Q: What does DFT-HSE06 give for the (V_{Al}–Ge_{Al}) defect complex in w-aluminum nitride (charge +1, spin 3/2, about Cs symmetry, nucleus: N with 3 Al at 1.88 to 1.89 Å, with the most spin, mean of 2 alike)?
A: The PAW-sphere p spin population of the atom is 0.516 electrons.

Q: What does HISS give for the (Be_{Ga}–B_{Ga}) defect complex in wurtzite gallium nitride [P63mc] (net spin 1 μB at charge 0 and 0 μB at charge -1) (remark: the pair isn't bound at some charges)?
A: The offset ΔQ of the potential energy curve minima for charge states 0 and -1 is 2.68 amu^½ Å and the largest shift in atomic position between the relaxed 0 and -1 charge states is 0.46 Å.

Task: estimate the DFT-PBEsol result for the band of the Si-O stretch of O bonded to Hf and Si (mixed with the Hf-O stretch of O bonded to Hf and Si; one mode per cell) at the reacting site after the step O-H* + Hf(OiPr)4 → O-Hf(OiPr)3* + iPrOH on SiO2(101) (α-cristobalite, 4.9 single silanols/nm²) (1.6 nm² cell) (remark: not checked against measurements; another conformer than in r2SCAN+rVV10; the product may have lower forms; rough, from few k-points).
Answer: IIR per cell (in-plane, x + y) 110 km/mol

Q: What does r2SCAN+rVV10 give for the band of the Si-Cl stretch of Cl bonded to Si (mixed with the motion of the slab's own bonds; rock of SiH3 bonded to Si; one mode per cell) at the reacting site after the step SiH3Cl(g) → SiH3* + Cl* (at the two atoms of one dimer (bare Si and bare Si)) on otherwise H-covered Si(001)-2×1 (2.4 nm² cell) (remark: not checked against measurements; the product may have lower forms)?
A: The infrared intensity per cell for polarization perpendicular to the surface is 8.4 km/mol.

Task: estimate the DFT-r2SCAN result for the point defect Pt_{Ga} in monoclinic gallium oxide (charge +1, on the Ga site with 6 O at 1.94 to 2.07 Å).
Answer: mean Bader charge on 6 O atoms at 2.0 Å from the defect centre -1.14 e, mean Bader charge on 4 Ga atoms at 3.1 Å from the defect centre 2.00 e, Bader charge of one Ga atom 3.3 Å from the defect center 1.91 e, Bader charge of one O atom 3.4 Å from the defect center -1.29 e and mean Bader charge on 3 Ga atoms at 3.4 Å from the defect centre 1.91 e

Task: estimate the DFT-r2SCAN result for the (H_{i}–Sn_{Hf}) defect complex in monoclinic hafnium oxide (net spin 1 μB at charge -2 and 0 μB at charge -3) (remark: one charge is never the lowest (negative U); the pair isn't bound at some charges; such energies were too low in their lab check).
Answer: E_abs for electron photoemission to the conduction band from q = -3 (vertical) 2.08 eV

Q: What does LDA on r2SCAN+rVV10 geometries give for a free-standing (001) slab of polar orthorhombic (Pca21) ZrO2 with 6 cation layers (polar axis c, 1×2 cell, with 2 × (OH⁻ added on the positive face and H⁺ added on the negative face), doped with 1 Sn for Zr per 53 Å² cell, dopants in the outermost cation layer at the polarization's negative face) (remark: the same calculation in r2SCAN+rVV10 missed its lab check)?
A: The segregation energy from the film's middle (negative if favorable) is -0.246 eV per Sn.

Q: What does rev-vdW-DF2 give for a bilayer of α-In2Se3-type Al2Te3 (fourfold side up) on α-In2Se3-type Al2Te3 (fourfold side down) midway between AbBcA BcAaB and AbBcA CaBbC stacking (sites lettered from the bottom, anions in capitals) (remark: not checked against measurements; sensitive to the choice of valence shells)?
A: The relative stacking energy, referenced to AbBcA BcAaB is 30.08 meV per unit cell and the vdW gap d_vdW (atomic plane to atomic plane) is 3.523 Å.

Q: What does PBEsol on r2SCAN geometries give for interstitial Nb in MoP [P-6m2] (remark: not checked against measurements; it pushes an atom of Mo off its site)?
A: The dissolution energy of Nb, referenced to bulk Nb is 6.79 eV.

Task: estimate the r2SCAN+rVV10 result for tetragonal (P42/nmc) Hf0.5Zr0.5O2 with Ga on 3.12% of the cation sites and P on 3.12% of the cation sites (stress-free, one quasi-random Hf15Zr15GaPO64 cell) (remark: this method missed its lab check; the tetragonal cell is distorted, and is tetragonal only on average; linear only in small fields).
Answer: tr(ε^S)/3 (static, relative) 44.0, lowest eigenvalue of the clamped static dielectric tensor 22.2, middle principal static relative permittivity at fixed strain 53.2 and largest principal static relative permittivity ε^S 56.6

Q: What does PBEsol on r2SCAN geometries give for the point defect Sb_{Al} in Ni2Al3 [P-3m1] (the lowest of the inequivalent sites) (remark: not checked against measurements)?
A: The solution energy of Sb relative to bulk Sb and bulk Al is 0.72 eV.

Q: What does r2SCAN ΔSCF on r2SCAN+rVV10 geometries give for a Cl atom (in Cl4W; bonded to W, and to Rh of the surface; one of 3 alike) of the adsorbed product of the step WCl5 → WCl4* + Cl* on Rh(111) (clean surface) (coverage 1.01 per nm²) (remark: its lab check passed, but had no case like this; the product may have lower forms)?
A: The Cl 2p3/2 binding energy (referenced to the Fermi level, calibrated to one measured line) is 198.67 eV.

Q: What does optB88-vdW//rev-vdW-DF2 give for the reaction NiCp(NO)* → Ni(cyclo[CCHCHCHCH])(NO)* + H* on Si-terminated NiSi2(111) precovered with 7.8 H per nm² (1.15 nm² cell) (remark: the same calculation in rev-vdW-DF2 missed its lab check on clean surfaces' barriers; the layer rearranges into a higher form than its reference, and a lower one may exist; the surface itself rearranges)?
A: The activation energy from the adsorbed reactant is 1.56 eV.

Task: estimate the r2SCAN with HSE06 band edges result for gold substituting for cerium in ceria (CeO2) (best-case growth conditions for incorporation, μ_Au = 0 eV and μ_Ce = -8.97 eV with the elemental standard states as zero) (remark: a lower state may be missing; not checked against measurements).
Answer: defect formation energy at the valence band maximum (q = -2) 8.18 eV and defect formation energy at the valence band maximum (q = -3) 11.25 eV

Task: estimate the HSE06 on r2SCAN+rVV10 geometries result for vacancy-compensated, anion-doped Pca2₁ ZrO2 with N on 3.12% of anion sites and 1.56% of O sites empty (clamped to the polar phase's (111) plane at -2% biaxial strain, in its own lowest orientation, Zr32O61N2 cell) (remark: not checked against measurements).
Answer: highest occupied state relative to that of the polar Pca2_1 film (anion alignment) 0.00 eV and CBM position referenced to the CBM of the polar Pca21 film, using anion alignment 0.00 eV

Q: What does DFT-r2SCAN give for a Zn atom (bonded to 4 O; 3.81 Å from the defect) at an O vacancy (charge +2; the missing O was bonded to 1 Ga and 3 Zn; nearest metals Zn at 2.3 Å, Zn at 2.5 Å, Zn at 2.6 Å, Ga at 2.8 Å and Zn at 3.2 Å) in amorphous multicomponent oxide with In, Ga and Zn cations in a mole ratio of 1:3:6 (remark: not checked against measurements; a learned potential made the glass; includes a lasting rearrangement of the glass; without the cell's charged background, about 0.2 eV higher per unit of positive charge; with the core hole its sign may differ)?
A: The initial-state Zn 1s core-level shift (CLS) from the mean Zn binding energy in the defect-free film is -0.04 eV and the initial-state Zn 1s core-level shift (CLS) from the same atom's binding energy in the pristine structure is 0.20 eV.

Q: What does HISS give for an As vacancy with added 2 H near the interface of Al2O3 on cation-terminated In0.5Ga0.5As(001) (2.0 Å into the In0.5Ga0.5As from interface 1, the upper cation-terminated (001) face of In0.5Ga0.5As against Al2O3) (remark: one site in one model; the passivant doesn't stay bonded at the defect; includes a wider rearrangement of the stack; its depth differs with its charge; the same calculation in HSE06 missed its lab check)?
A: The (+3/+1) charge transition level above the VBM of In0.5Ga0.5As is 0.27 eV.

Task: estimate the harmonic transition-state theory on rev-vdW-DF2 result for Ru(CH2CHCHCH2)(CO)3* + O* -> Ru(CH2CHCHCH2)(CO)2* + CO2* on Ru (0001) (remark: this method missed its lab check on barriers; a ligand is bound by another atom than usual; the saddle is only one stage's, and another may be higher; DFT didn't follow the whole path).
Answer: log10(kf/s⁻¹) at 200 °C, per site at unit coverages -10.6, log10(kf/s⁻¹) at 300 °C, per site at unit coverages -6.3 and log10(kf/s⁻¹) at 400 °C, per site at unit coverages -3.4

Task: estimate the rev-vdW-DF2 result for atomic boron adsorbed on the scandium-terminated (010) surface of ScSi (axes c < a < b, 1.7 B atoms/nm², most stable site).
Answer: lowest of the three B normal-mode frequencies in a rigid host 193 1/cm, B local vibrational mode (LVM) frequency, middle of three, host frozen 225 1/cm and ν_max(B) (highest of 3 modes, fixed host) 622 1/cm

Task: estimate the DFT-r2SCAN result for F diffusing interstitially in MoSi2 (molybdenum disilicide) [I4/mmm] (at the highest saddle for diffusion in three dimensions, F next to 2 Si and 2 Mo).
Answer: QTAIM atomic charge q(F) -0.97 e and Bader atomic volume of fluorine 8.0 Å³

Task: estimate the rev-vdW-DF2 result for the band of the torsion of OH bonded to Ge (the lower in wavenumber of 2 such; one mode per cell) at the reacting site after the step O-H* + SiMe3(NMe2) → O-SiMe3* + HNMe2 on (2×1)-reconstructed Ge(100) surface with each dimer capped by one OH and one H and all OH on the same side of the row (1.3 nm² cell) (remark: not checked against measurements; the product may have lower forms).
Answer: infrared intensity per cell for polarization perpendicular to the surface 2.4 km/mol

Q: What does DFT-HSE06 give for the point defect Pd_{Sr} in cubic strontium titanate [Pm-3m] (remark: less sure for a partly filled d or f shell; the host's gap is unsure)?
A: The trap level Et − Ev (0/-) is 2.73 eV, the trap depth Ec − Et (0/-) is 0.60 eV, the trap level Et − Ev (-/2-) is 2.98 eV and the trap depth Ec − Et (-/2-) is 0.35 eV.

Task: estimate the collision-limit rate theory on ωB97M-V//ωB97X-D3(BJ) result for the exchange reaction Mo(CH2CHCH2)4(g) + AlCl3(g) → Mo(CH2CHCH2)3Cl(g) + Al(CH2CHCH2)Cl2(g) (remark: not checked against measurements; no saddle was found, and the real rate may be far lower; one step's saddle wasn't found in DFT).
Answer: log10 of an upper bound on the high-pressure-limit rate coefficient in cm³ molecule⁻¹ s⁻¹ at 100 °C -15.7, log10 of an upper bound on the high-pressure-limit rate coefficient in cm³ molecule⁻¹ s⁻¹ at 200 °C -13.7, log10 of an upper bound on the high-pressure-limit rate coefficient in cm³ molecule⁻¹ s⁻¹ at 300 °C -12.4 and log10 of an upper bound on the high-pressure-limit rate coefficient in cm³ molecule⁻¹ s⁻¹ at 400 °C -11.5

Task: estimate the r2SCAN + transition-state theory result for H interstitial in amorphous In-Ga-Zn-O (In:Ga:Zn = 3:1:2) (remark: a learned potential made the glass; the activation energy is too high, to judge by measurements).
Answer: inter-sample standard deviation of the diffusivity activation energy, charge state +1, between 100 and 400 °C 0.17 eV

Task: estimate the G₀W₀@r2SCAN + r2SCAN relaxation energies result for the point defect H_{F} in orthorhombic yttrium fluoride [Pnma] (on the 8d site with 3 Y + 8 F neighbours at a mean 2.55 Å) (remark: the host's gap may be too narrow; a doubtful quasiparticle; not converged with the cell's size; not checked against measurements).
Answer: trap level Et − Ev (2+/0) 6.10 eV

Q: What does r2SCAN ΔSCF on r2SCAN+rVV10 geometries give for a C atom (in a molecule with no bond to the surface; bonded to 3 C and Ru; one of 2 alike) of intact adsorbed Ru(EtCp)2 on (0001)-oriented β-Si3N4 with surface concentrations of 6.0 × 10¹⁴ NH2/cm² and 6.0 × 10¹⁴ NH/cm² (coverage 0.67 per nm²) (remark: not checked against measurements)?
A: The core-level C 1s binding-energy shift (relative to C bonded to 3 C and Ru in gaseous Ru(EtCp)2) is -0.86 eV, the initial-state part of the C 1s shift (relative to C bonded to 3 C and Ru in gaseous Ru(EtCp)2) is -0.14 eV and the final-state (screening) part of the C 1s shift (relative to C bonded to 3 C and Ru in gaseous Ru(EtCp)2) is -0.72 eV.

Q: What does LC-ωPBE-D3(BJ)/SMD//B3LYP-D4 give for the aqueous oxidation of the Si-Sb bond of SiH2(OH)-SbH2 (a cluster model of antimony-doped silicon) by peracetic acid with HF (3 further explicit waters, etchant at 1 mol/L, its parts already together, an alternative to the lowest path found, multistep oxidation) (remark: this method missed its lab check; rough, as a constrained structure stands in for a saddle)?
A: The Gibbs free energy barrier at 25 °C (largest rise from the reactants or any preceding minimum) is 94.4 kJ/mol.

Task: estimate the DD-PBE0 on HSE06 geometries result for N on C's site next to Sn on C's site in C [Fd-3m] (charge 0, spin 1/2, about Cs symmetry, nucleus: C with 4 C at 1.53 to 1.54 Å, 3.72 Å from the atom with the most spin, mean of 2 alike).
Answer: A_iso(¹³C) 13.5 MHz, ¹³C anisotropic hyperfine parameter b (A∥ = a + 2b) 1.25 MHz and ∫(ρ↑ − ρ↓) dV over the atom's Voronoi cell 0.010 electrons

Task: estimate the HSE06 + one-dimensional multiphonon theory result for the (V_{Si}–C_{Si}) defect complex in 4H-silicon carbide (on the hexagonal site of Si and the quasi-cubic site of Si, net spin 2 μB at charge 0 and 3 μB at charge -1, in a metastable form at charge 0) (remark: may be a broken-symmetry spin state; the spin is unsure; other routes probably dominate; such values missed their lab check badly, and real capture can be far faster).
Answer: σp (direct multiphonon, 300 K, q = -1) 1.4e-19 cm², σp (direct multiphonon, 150 K, q = -1) 1.7e-19 cm², σp (direct multiphonon, 450 K, q = -1) 2.3e-19 cm², Cp (300 K, direct multiphonon capture, defect charge q = -1 before capture) 1.3e-12 cm³/s and apparent activation energy Eσ for hole capture at charge -1, from the cross-section near 300 K 0.01 eV

Task: estimate the HISS result for interstitial O near the Al2O3/Al0.25Ga0.75N(0001) interface (0.5 Å into the Al0.25Ga0.75N from interface 1, the Ga face, (0001), of Al0.25Ga0.75N against Al2O3, bonded to 1 Al + 3 Ga at charge +2, bonded to 1 Al + 2 Ga at charge -2) (remark: one site in one model; shallow levels aren't counted; includes a wider rearrangement of the stack; the defect moves or rebonds away from this site; its depth differs with its charge).
Answer: stable charge state at the VBM of Al0.25Ga0.75N 2 e and equilibrium charge state with EF at the conduction band edge of Al0.25Ga0.75N -2 e

Task: estimate the ωB97M-V/SMD//B3LYP-D4 result for Si nitride Si-N bond cleavage by HF2⁻ (Si(NH2)2(OH)-NHSiH3 cluster, aqueous phase) (1 further explicit water, etchant at 1 mol/L, associative path) (remark: this method missed its lab check; probably overstates the barrier, as another protonated group would leave first; with so few waters the barrier may be far off; ωB97M-V's Si-N barriers are far below those from measured etch rates).
Answer: gas-phase electronic component of the free-energy barrier at 25 °C 90.0 kJ/mol, solvation contribution to the Gibbs free energy of activation (implicit solvent, 25 °C) 6.0 kJ/mol, ZPE correction to the activation free energy at 25 °C -22.9 kJ/mol, thermal correction to ΔH‡ at 25 °C (ZPE not included) 1.8 kJ/mol and entropy correction (-TΔS) to the Gibbs activation energy at 25 °C -5.3 kJ/mol

Task: estimate the rev-vdW-DF2//r2SCAN+rVV10 result for the reaction Zr(Me2amd)2* + F* + H(Me2amd)(g) → Zr(Me2amd)3* + HF(g) (Me2amd = N,N'-dimethylacetamidinate) at a top Zr atom (originally bonded to 6 F) on (-111)-oriented β-ZrF4 surface (1.80 nm² cell) (remark: not checked against measurements).
Answer: reaction energy of the ligand's uptake 0.08 eV